- ZrIn in P4/mmm: r2SCAN meta-GGA magnetic moment per atom 0.0 μB per atom
- Zr3Cu2Zn in Fd-3m: r2SCAN meta-GGA magnetic moment per atom 0.0 μB per atom
- CaCdPb in P-62m: r2SCAN meta-GGA magnetic moment per atom 0.0 μB per atom
- Sr3In11 in Immm: r2SCAN meta-GGA magnetic moment per atom 0.0 μB per atom
- KSrBP2O8 in Cc: r2SCAN meta-GGA magnetic moment per atom 0.0 μB per atom
- LiLuF4 in I41/a: r2SCAN0 magnetic moment per atom 0.0 μB per atom
- Sc4CoNi2 in I4/mmm: r2SCAN meta-GGA magnetic moment per atom 0.2 μB per atom
- CaBi2O(BO3)2 in P6_3/m: r2SCAN+rVV10 magnetic moment per atom 0.0 μB per atom
- Y2SnSe in Cmcm: r2SCAN meta-GGA magnetic moment per atom 0.0 μB per atom
- K3Au3Sb2 in R-3m: r2SCAN meta-GGA magnetic moment per atom 0.0 μB per atom
- Sc3Sn in P6_3/mmc: r2SCAN meta-GGA magnetic moment per atom 0.6 μB per atom
- Mg2Si5N8 in Cc: HSE06 hybrid DFT magnetic moment per atom 0.0 μB per atom
- B2 TiC: r2SCAN meta-GGA (remark: the magnetic order is undecided) magnetic moment per atom 0.3 μB per atom
- cubic SrSi2: r2SCAN meta-GGA magnetic moment per atom 0.0 μB per atom
- Zr3WN6 in Cmc2_1: r2SCAN meta-GGA magnetic moment per atom 0.0 μB per atom
- BaSnF6 in R-3: rev-vdW-DF2 magnetic moment per atom 0.0 μB per atom
- Ba4AlSi3 in Amm2: r2SCAN meta-GGA magnetic moment per atom 0.0 μB per atom
- AgHg2BS4 in Pmn21: r2SCANh magnetic moment per atom 0.0 μB per atom
- Mn2Ga3 in P4_132: r2SCAN meta-GGA magnetic moment per atom 0.0 μB per atom
- In5P3Te3 in Cm: r2SCAN meta-GGA magnetic moment per atom 0.0 μB per atom
- Ce3SbTe2 in P-3m1: r2SCAN+rVV10 (remark: the magnetic order is undecided) magnetic moment per atom 0.2 μB per atom
- Ti4CN in Imma: r2SCAN+rVV10 (remark: the magnetic order is undecided) magnetic moment per atom 0.1 μB per atom
- SrNiGe in Pnma: r2SCAN meta-GGA magnetic moment per atom 0.0 μB per atom
- InZr3N2 in P63/mmc: DFT (PBEsol) magnetic moment per atom 0.0 μB per atom